When Ca substituting for Mg in MgAs2 (space group I4122) (1 in 8) is calculated with HSE, the calculated largest energy gap near the Fermi level is 1.420 eV and the calculated E_LUMO − E_HOMO is 1.420 eV.